* wurtzite AlN [P63mc], Na on Al's site, net spin 1 μB at charge -1 and 0 μB at charge -2: r2SCAN meta-GGA (remark: such values missed their lab check) emission FWHM at 0 K for electron capture in charge state -1 0.55 eV, FWHM at 0 K of the luminescence from hole capture by a centre of charge -2 0.39 eV
* hafnium silicate [I41/amd, #141], Bi_Hf, spin magnetic moments of 1 and 0 μB in charge states 0 and -1, respectively: HISS (remark: such values missed their lab check) emission FWHM at 0 K for electron capture in charge state 0 0.64 eV, FWHM at 0 K of the luminescence from hole capture by a centre of charge -1 0.58 eV
* anatase titanium dioxide, Bi_Ti, spin magnetic moments of 1 and 0 μB in charge states 0 and -1, respectively: HSE06 hybrid DFT (remark: one charge is never the lowest (negative U); the host also self-traps holes; such values missed their lab check) FWHM at 0 K of the luminescence from hole capture by a centre of charge -1 0.54 eV
* gallium nitride, In_Ga-Va_Ga complex, spin magnetic moments of 1 and 0 μB in charge states -2 and -3, respectively: DD-r2SCAN (remark: such values missed their lab check) FWHM at 0 K of the luminescence from hole capture by a centre of charge -3 0.37 eV
* hexagonal lanthanum oxide [P-3m1, #164], Cr_La, spin magnetic moments of 1 and 0 μB in charge states +4 and +3, respectively: HISS (remark: an unsure charge correction; such values missed their lab check) emission FWHM at 0 K for electron capture in charge state +4 0.47 eV
* 4H-silicon carbide, S_C-C_i complex, quasi-cubic (k) C site, total magnetic moment 1 μB for q = +3 and 0 μB for q = +2, metastable configuration for q = +2: DD-r2SCAN (remark: the pair isn't bound at some charges; such values missed their lab check) emission FWHM at 0 K for electron capture in charge state +3 0.28 eV
* corundum (alumina), C_Al-Va_O complex, spin magnetic moments of 2 and 1 μB in charge states -1 and -2, respectively: r2SCAN meta-GGA (remark: the same atoms are lower as another defect; it has rearranged away from the named sites; such values missed their lab check) emission FWHM at 0 K for electron capture in charge state -1 0.88 eV, FWHM at 0 K of the luminescence from hole capture by a centre of charge -2 0.82 eV
* zinc-blende GaAs [F-43m], Cu on Ga's site, net spin 2 μB at charge 0 and 1 μB at charge -1: HISS (remark: such values missed their lab check) emission FWHM at 0 K for electron capture in charge state 0 0.11 eV, FWHM at 0 K of the luminescence from hole capture by a centre of charge -1 0.09 eV
* beta-silicon nitride [P63/m, #176], P_Si-Va_N complex, N sublattice position coordinated by 3 Si atoms, mean separation 1.74 Å, total spin magnetization 0 μB (charge state -2), 1 μB (charge state -3): HISS (remark: a lower electronic state was found; it has rearranged away from the named sites; such values missed their lab check) FWHM at 0 K of the luminescence from hole capture by a centre of charge -3 0.44 eV
* monoclinic gallium oxide, Va_Ga-H_i complex, 4-fold O-coordinated Ga site, mean distance 1.84 Å, total magnetic moment 1 μB for q = -1 and 0 μB for q = -2, metastable configuration for q = -1: HISS (remark: such values missed their lab check) emission FWHM at 0 K for electron capture in charge state -1 0.62 eV
* germanium, In_Ge-In_Ge complex, spin magnetic moments of 0 and 1 μB in charge states 0 and -1, respectively: HSE06 hybrid DFT (remark: the pair isn't bound at some charges; such values missed their lab check) emission FWHM at 0 K for electron capture in charge state 0 0.12 eV, FWHM at 0 K of the luminescence from hole capture by a centre of charge -1 0.09 eV
* silicon, Si_i, spin magnetic moments of 0 and 1 μB in charge states 0 and -1, respectively: DD-r2SCAN (remark: such values missed their lab check) FWHM at 0 K of the luminescence from hole capture by a centre of charge -1 0.09 eV